[r2SCAN+rVV10] molybdenite (MoS2) [P6_3/mmc], B substitutional on Mo (B_Mo) (remark: this charge state isn't settled): Q_Bader(B), q = -1 = 1.61 e
[r2SCAN meta-GGA] HfZrO4 [P-1], B substitutional on O (B_O), at the 2i position of the ordered alloy, a site surrounded by 1 Hf, 2 Zr and 1 O atoms at 2.20 Å on average: Q_Bader(B), q = +5 = 2.40 e, Q_Bader(B), q = +3 = 1.29 e, Q_Bader(B), q = +1 = 0.25 e, Q_Bader(B), q = 0 = -0.40 e, Q_Bader(B), q = -1 = -0.75 e, Q_Bader(B), q = -3 = -1.70 e
[r2SCAN+rVV10] gamma-InSe, B substitutional on Se (B_Se), Wyckoff 3a site, 3-fold coordinated by In, mean neighbour distance 2.65 Å: Q_Bader(B), q = 0 = -0.71 e, Q_Bader(B), q = -1 = -0.74 e
[r2SCAN+rVV10] tetragonal SnO, B substitutional on Sn (B_Sn): Q_Bader(B), q = +1 = 2.39 e
[r2SCAN meta-GGA] alpha-quartz SiO2 [P3221], B on Si's site: Q_Bader(B), q = -1 = 2.49 e
[r2SCAN meta-GGA] alpha-AlF3 [R-3c], B substitutional on Al (B_Al): Q_Bader(B), q = 0 = 2.54 e, Q_Bader(B), q = -1 = 1.78 e
[r2SCAN meta-GGA] zinc-blende AlAs [F-43m], interstitial B: Q_Bader(B), q = +1 = -0.60 e, Q_Bader(B), q = 0 = -1.04 e, Q_Bader(B), q = -1 = -1.56 e
[r2SCAN meta-GGA] HfO2 [P42/nmc], B on O's site: Q_Bader(B), q = +5 = 2.43 e, Q_Bader(B), q = -3 = -1.91 e
[r2SCAN+rVV10] wurtzite CdS [P63mc], B on S's site: Q_Bader(B), q = +3 = 1.04 e, Q_Bader(B), q = +1 = 1.02 e, Q_Bader(B), q = -1 = -0.57 e
[r2SCAN+rVV10] cubic InP [F-43m], B substitutional on P (B_P) (remark: this charge state isn't settled): Q_Bader(B), q = 0 = -0.74 e
[r2SCAN meta-GGA] diamond-cubic Ge [Fd-3m], B on Ge's site: Q_Bader(B), q = -1 = -0.32 e
[r2SCAN meta-GGA] normal spinel MgAl2O4, interstitial B atom (B_i): Q_Bader(B), q = +3 = 2.41 e, Q_Bader(B), q = +1 = 0.68 e, Q_Bader(B), q = 0 = 0.00 e, Q_Bader(B), q = -1 = -0.70 e, Q_Bader(B), q = -2 = -1.44 e
[r2SCAN meta-GGA] sinoite (Si2ON2), B substitutional on Si (B_Si): Q_Bader(B), q = -1 = 2.35 e
[r2SCAN meta-GGA] cubic Sc2O3, B substitutional on Sc (B_Sc), 24d site, 6-fold O coordination, mean distance 2.12 Å: Q_Bader(B), q = +4 = 2.40 e, Q_Bader(B), q = +3 = 2.41 e, Q_Bader(B), q = 0 = 2.41 e, Q_Bader(B), q = -2 = 1.16 e
[r2SCAN+rVV10] zinc-blende InAs, B substitutional on As (B_As): Q_Bader(B), q = 0 = -0.74 e, Q_Bader(B), q = -1 = -0.76 e, Q_Bader(B), q = -2 = -0.78 e
[r2SCAN+rVV10] 2H-MoTe2, interstitial B atom (B_i): Q_Bader(B), q = +1 = -0.39 e, Q_Bader(B), q = 0 = -0.35 e, Q_Bader(B), q = -1 = -0.31 e
[r2SCAN meta-GGA] cubic Y2O3 [Ia-3], B substitutional on Y (B_Y), Wyckoff 8a site, 6-fold coordinated by O, mean neighbour distance 2.28 Å: Q_Bader(B), q = +4 = 2.40 e, Q_Bader(B), q = 0 = 2.40 e
[r2SCAN meta-GGA] B-Ta2O5 [C2/c], B on Ta's site (remark: this charge state isn't settled): Q_Bader(B), q = +4 = 2.43 e, Q_Bader(B), q = +3 = 2.44 e, Q_Bader(B), q = +2 = 2.43 e, Q_Bader(B), q = +1 = 2.44 e, Q_Bader(B), q = -2 = 2.44 e
[r2SCAN meta-GGA] hexagonal La2O3 [P-3m1], B substitutional on O (B_O), lattice site of multiplicity 1 and Wyckoff letter a, bonded to 6 La and 6 O, bond lengths averaging 2.94 Å: Q_Bader(B), q = +5 = 2.39 e, Q_Bader(B), q = +1 = -0.20 e, Q_Bader(B), q = 0 = -1.12 e, Q_Bader(B), q = -1 = -1.47 e, Q_Bader(B), q = -2 = -1.77 e, Q_Bader(B), q = -3 = -2.05 e
[r2SCAN meta-GGA] rutile SnO2 [P4_2/mnm], B substitutional on O (B_O): Q_Bader(B), q = +5 = 2.42 e, Q_Bader(B), q = +3 = 2.41 e
[r2SCAN+rVV10] monoclinic As2Se3 [P21/c], B on Se's site, on the 4e site with 2 As neighbours at a mean 2.41 Å: Q_Bader(B), q = +1 = 0.33 e, Q_Bader(B), q = -1 = 0.23 e
[r2SCAN+rVV10] orthorhombic GeSe, B substitutional on Ge (B_Ge): Q_Bader(B), q = +1 = 0.92 e, Q_Bader(B), q = -1 = 0.41 e
[r2SCAN meta-GGA] β-Si3N4 [P6_3/m], B substitutional on N (B_N), 2c site, 3-fold coordinated by silicon, average site–Si distance 1.73 Å: Q_Bader(B), q = +2 = -0.55 e, Q_Bader(B), q = +1 = -1.17 e, Q_Bader(B), q = 0 = -1.77 e, Q_Bader(B), q = -1 = -2.53 e, Q_Bader(B), q = -2 = -2.98 e
[r2SCAN meta-GGA] 4H-SiC [P63mc], interstitial B: Q_Bader(B), q = +3 = 1.77 e, Q_Bader(B), q = +2 = 1.37 e, Q_Bader(B), q = +1 = 0.75 e, Q_Bader(B), q = -1 = -0.64 e
[r2SCAN meta-GGA] bixbyite In2O3 [Ia-3], interstitial B atom (B_i): Q_Bader(B), q = +3 = 2.41 e
[r2SCAN+rVV10] 2H-WSe2, interstitial B atom (B_i): Q_Bader(B), q = +1 = -0.15 e, Q_Bader(B), q = 0 = -0.11 e, Q_Bader(B), q = -1 = -0.06 e
[r2SCAN meta-GGA] yttrium aluminum garnet (Y3Al5O12), B substitutional on O (B_O) (remark: this charge state isn't settled): Q_Bader(B), q = +5 = 2.41 e, Q_Bader(B), q = +3 = 1.04 e, Q_Bader(B), q = +2 = 0.19 e, Q_Bader(B), q = 0 = -1.23 e, Q_Bader(B), q = -1 = -1.92 e, Q_Bader(B), q = -2 = -2.33 e
[r2SCAN meta-GGA] tetragonal BaTiO3, interstitial B atom (B_i) (remark: the perfect host is probably unstable at 0 K): Q_Bader(B), q = +3 = 2.36 e
[r2SCAN meta-GGA] ferroelectric LiTaO3, B substitutional on Ta (B_Ta) (remark: this charge state isn't settled): Q_Bader(B), q = +4 = 2.43 e, Q_Bader(B), q = +3 = 2.43 e, Q_Bader(B), q = -2 = 2.42 e
[r2SCAN meta-GGA] tetragonal ZrO2, B substitutional on Zr (B_Zr): Q_Bader(B), q = +3 = 2.41 e, Q_Bader(B), q = -1 = 2.41 e
[r2SCAN+rVV10] Ge4Se3S [P-1], B substitutional on S (B_S), alloy with ordered site occupancies: Q_Bader(B), q = +1 = -0.17 e, Q_Bader(B), q = -1 = -0.59 e, Q_Bader(B), q = -2 = -0.66 e, Q_Bader(B), q = -3 = -0.75 e
[r2SCAN+rVV10] cristobalite-like GeSe2 [I-42d], interstitial B atom (B_i) (remark: the guest may have taken a host atom's site): Q_Bader(B), q = +2 = 0.78 e, Q_Bader(B), q = +1 = 0.77 e